| crystal | space group | case | functional | remark | result |
|---|---|---|---|---|---|
| amorphous In-Ga-Zn oxide (In:Ga:Zn = 1:2:1) | - | O atom (neighbours Ga at 1.87 Å (which has 5 O), Zn at 1.97 Å (3 O), Zn at 2.04 Å (4 O), In at 2.40 Å (6 O); 2.4 Å from the defect) at an O vacancy (charge 0; the missing O was bonded to 1 Ga and 3 Zn; nearest metals Zn at 1.5 Å, Zn at 1.6 Å, Zn at 1.6 Å, Ga at 2.7 Å and In at 3.5 Å) | r2SCAN with a full core hole | such values missed their lab check; a learned potential made the glass | O K-edge absorption onset shift relative to the same atom without the defect 0.07 eV; O K-edge absorption centroid shift relative to the same atom without the defect -0.37 eV |
| InGaZnO4 (amorphous, low density, 5.24 g/cm³) | - | O atom (of a hydroxyl; neighbours In at 2.14 Å (which has 6 O), In at 2.17 Å (5 O); H at 0.967 Å; 0.97 Å from the defect) at interstitial H (charge +1; as a hydroxyl; nearest metals In at 2.6 Å, In at 2.7 Å, Ga at 3.0 Å, Ga at 3.1 Å and Zn at 3.1 Å) | LAK on r2SCAN geometries | such values missed their lab check; a learned potential made the glass | ¹⁷O C_Q -7.34 MHz; quadrupole asymmetry parameter η 0.15 |
| Cu(cyclo[CCHCHCHCH])(P(CH3)3) adsorbed on Cu(111) | - | - | RPBE//rev-vdW-DF2 | the same calculation in rev-vdW-DF2 missed its lab check | formation energy referenced to solid Cu and gas-phase CH4, PH3 and H2 9.00 eV |
| (2×1) phase of H-covered Ge(001) | - | reaction H* + H* → H2(g) (recombinative desorption) at the two atoms of one dimer (Ge-H and Sn-H), 2.56 nm² supercell | r2SCAN+rVV10 | the surface rearranged as it relaxed | d(H–H) at the TS (bond formed) 1.13 Å; R(Ge-H) in the transition-state geometry, bond broken 1.68 Å; R(Sn-H) in the transition-state geometry, bond broken 2.32 Å; lower limit of the transition-state imaginary frequency 1206 cm^-1 |
| α-quartz SiO2 | P3221 | Ge replacing Si complexed with Ga replacing Si (GeSi–GaSi), charge -1, atom: Ga with 4 O at 1.81 to 1.83 Å, part of the defect | r2SCAN ΔSCF | such values missed their lab check, which had only other elements | Ga 2p core-level binding energy shift relative to substitutional Ga on the Si site in charge state -1 0.04 eV; Ga 2p BE shift due to initial-state effects, relative to the Ga-on-Si defect at q = -1 0.09 eV; final-state screening term in ΔEB(Ga 2p) relative to Ga_Si(q = -1) -0.05 eV |
| cyclo[CH(SiI3)CHCHCHCH]* → Cp* + SiI3* (* = adsorbed) on Si-terminated tetragonal MoSi2(112) | - | - | optB88-vdW//rev-vdW-DF2 | not checked against measurements; the surface itself rearranges | energy of reaction with all species adsorbed separately -0.32 eV |
| wurtzite polymorph of Al0.75Sc0.25N with P substituting for 2.08 of every 100 anions | - | unstressed, disorder represented by a single Al36Sc12PN47 quasirandom cell | r2SCAN+rVV10 | this method missed its lab check | k_t² 15.1 % |
| non-crystalline In-Zn oxide of metal composition In:Zn = 1:3 | - | In atom (with a share of the trapped electrons; neighbours O at 2.16, 2.19, 2.22 and 2.28 Å; nearest metal Zn at 2.77 Å; 1.89 Å from the defect) at an O vacancy (charge 0; the missing O was bonded to 2 In and 2 Zn; nearest metals Zn at 1.5 Å, In at 1.9 Å, In at 2.4 Å, Zn at 2.6 Å and Zn at 3.0 Å) | HSE06 ΔSCF on r2SCAN geometries | not checked against measurements; a learned potential made the glass; it may ionize in a larger cell; includes a lasting rearrangement of the glass | EB(In 3d) − ⟨EB(In 3d, defect-free film)⟩ -0.61 eV |
| amorphous HfO2 with 6.7 OH/nm² | - | reaction O-[C3H7Cl2Si]* + Hf(NMe2)4 → O-Hf(NMe2)3* + [C3H7Cl2Si]NMe2* (Hf(NMe2)4 = tetrakis(dimethylamido)hafnium) at a full inhibitor layer of trichloro(propyl)silane (bound by Si(nPr)Cl3 + H* → SiC3H7Cl2* + HCl; 2.5 per nm²), less one molecule per cell,, surface cell area 1.19 nm² | r2SCAN+rVV10 | an unconfirmed saddle; one patch of a glass that a learned potential made | TS bond length of the reacting Si–N pair 2.58 Å; TS bond length of the reacting Hf–O pair 3.99 Å; TS bond length of the reacting Si–O pair 1.58 Å; TS bond length of the reacting Hf–N pair 2.14 Å |
| amorphous In-Ga-Zn oxide (In:Ga:Zn = 2:1:1) | - | In atom (bonded to 6 O at 2.10 to 2.31 Å), defect-free, quenched sample 6 | LAK on r2SCAN geometries | such values missed their lab check, which had only other elements; a learned potential made the glass | ¹¹⁵In quadrupolar coupling constant C_Q 136 MHz |
| an extra O atom in amorphous Mo2C | - | in one cell, at the most stable site, with nearby atoms Mo 2.03, Mo 2.05, Mo 2.09, Mo 2.10 Å away, without zero-point energy | PBEsol on rescaled r2SCAN geometries | not checked against measurements; a learned potential made the glass | incorporation energy per atom at the most stable site (triplet O2 gas reference) -2.73 eV |
| TiN | Fm-3m | neutral Ti vacancy | PBEsol on r2SCAN geometries | not checked against measurements | formation energy with μ_Ti = E_bulk(Ti) 3.63 eV |
| dissociative electron ionisation of an isolated HfCl4(NH3) molecule into HfCl4⁺, neutral NH3 and 2 outgoing electrons | - | - | B2GP-PLYP-D3(BJ)//ωB97X-D3(BJ) | not checked against measurements | Eth (thermochemical, 0 K) 12.41 eV |
| bare (0001)-oriented ruthenium surface | - | C atom (bonded to O and 2 C, and to Ru of the surface; C-O 1.39 Å, C-C 1.47 to 1.52 Å, C-surface Ru 2.19 Å) of intact adsorbed hexafluoroacetylacetone (enol), adsorbed at a surface density of 0.99 × 10¹⁴ per cm² | r2SCAN on r2SCAN+rVV10 geometries | - | net Bader charge of the carbon atom in the ground state 0.52 e; C Bader charge (core-hole state, incl. hole charge) -0.49 e; change in adsorbate Bader electron population from the ground state to the core-hole state (overestimates electron transfer) 0.84 |
| silicon (100) surface (2×1) whose dimers each carry one hydrogen atom and one NH2 group, with all the groups on the same side of the row | - | surface N atom (bonded to 2 H and Si, and to Hf of the adsorbate; 0.1 Å above the adsorbate-free surface's top heavy atom) beside the adsorbed product of the step N-H* + HfCl4 → N-HfCl3* + HCl, adsorbed at a surface density of 0.85 × 10¹⁴ per cm² | r2SCAN ΔSCF on r2SCAN+rVV10 geometries | its lab check passed, but had no case like this; the product may have lower forms | binding energy Eb of the nitrogen 1s level with respect to the vacuum level of the surface without adsorbates (calibrated to one measured line) 403.46 eV |
| the gas-phase dissociation ZnH(SiMe3) → ZnH + SiMe3 | - | - | B2GP-PLYP-D3(BJ)//ωB97X-D3(BJ) | not checked against measurements | bond dissociation energy (BDE) at 0 K 2.85 eV |
| the gas-phase reaction SeF2 + H2O → SeF(OH) + HF | - | - | transition-state theory on CCSD(T)//PBE0-D3(BJ) | not checked against measurements; the barrier from the reactants' complex may be much higher | log10 of the rate per molecule in s⁻¹ at a co-reactant partial pressure of 100 Pa and 200 °C -10.1; log10 of the rate per molecule in s⁻¹ at a co-reactant partial pressure of 100 Pa and 300 °C -7.8; log10 of the rate per molecule in s⁻¹ at a co-reactant partial pressure of 100 Pa and 400 °C -6.3 |
| gaseous SiH3(OAc)⁺ | - | doublet, in loosely held pieces, cation of: (acetato)silane | ωB97X-D3(BJ) | - | stockholder (Hirshfeld) charge on Si 0.60 e; Hirshfeld ρs(Si) 0.16 |
| non-crystalline In-Ga oxide of metal composition In:Ga = 1:2 | - | In atom (bonded to 5 O; 3.73 Å from the defect) at interstitial H (charge -1; as a hydroxyl; nearest metals In at 2.6 Å, In at 2.7 Å, Ga at 2.9 Å, Ga at 3.0 Å and Ga at 3.2 Å) | r2SCAN meta-GGA | not checked against measurements; a learned potential made the glass; metals trap two of the electrons, and in HSE06 such forms are almost never as stable as charge +1; includes a lasting rearrangement of the glass; without the cell's charged background, about 0.2 eV higher per unit of positive charge; with the core hole its sign may differ | In 1s binding energy shift in the initial-state approximation, relative to the In mean in the pristine film 0.31 eV; initial-state ΔBE(In 1s) vs. the same atom without the defect 0.02 eV |
| the gas-phase dissociative ionization e⁻ + SiF3(NH2) → SiF3 + NH2⁺ + 2 e⁻ | - | - | CCSD(T)//ωB97X-D3(BJ) | not checked against measurements | Eth (thermochemical, 0 K) 16.24 eV |
| gas-phase dissociative electron attachment e⁻ + Zr(NH2)2(NMe2) → Zr(NH2)2 + NMe2⁻ | - | - | PBE0-D3(BJ)//ωB97X-D3(BJ) | not checked against measurements; a ground state's spin is unsure | Eth (thermochemical, 0 K) 3.55 eV |
| electron-induced loss of a singly charged sulfur cation from gas-phase FeS2 leaving neutral FeS and 2 free electrons | - | - | PBE0-D3(BJ)//ωB97X-D3(BJ) | not checked against measurements; a ground state's spin is unsure | Eth (thermochemical, 0 K) 13.27 eV |
| gaseous GeCl2(OtBu) | - | name: (tert-butoxo)dichlorogermanium | ωB97X-D3(BJ) | - | zero-point vibrational energy (ZPVE) 3.522 eV |
| reactant complex of the gas-phase abstraction Ni(dmap)2 + OH → Ni(CH3N(CH3)CH2CH(CH2)O)(dmap) + H2O | - | doublet; dmap: 1-dimethylamino-2-propoxide | ωB97X-D3(BJ) | - | length of the C–H bond that is cleaved in the reaction 1.10 Å; C-H Mayer bond order (bond broken by the reaction) 0.96; distance between the O and H atoms that become bonded in the reaction 3.39 Å; Mayer bond order of the O–H bond formed in the reaction 0.00 |